Calculated properties

## magnesium cadmium selenide MgCd4Se5 [I-4]
DFT-r2SCAN results
electron effective mass: 0.13 electron masses

## Pb3SiO6 [R-3]
TASK results
electron effective mass: 2.07 electron masses

## Hf2Ti2Se5S3 [P1]
HISS results
electron effective mass: 0.58 electron masses

## Hf2Cl4I3Br [P1]
rVV10 results
remark: doubtful
electron effective mass: 1.59 electron masses

## In2GeF4 [I4/mmm]
r2SCAN+rVV10 results
electron effective mass: 0.25 electron masses

## Ca2SCl2 [P-3m1]
r2SCAN+D3(BJ) results
electron effective mass: 0.66 electron masses

## MgHgZn2Te4 [Cm]
GLLB-SC results
electron effective mass: 0.08 electron masses

## Ca3SiO5 [P-43m]
AM05 results
electron effective mass: 0.46 electron masses

## RhAsSe [Pca21]
DFT-r2SCAN results
electron effective mass: 0.35 electron masses

## ZnFeP2O7 [P1]
DFT-r2SCAN results
remark: doubtful
electron effective mass: 8.54 electron masses

## Ag2CdGeSe4 [I-4]
DFT-r2SCAN results
electron effective mass: 0.08 electron masses

## GaPSSe3 [P1]
vdW-DF3-opt1 results
electron effective mass: 0.64 electron masses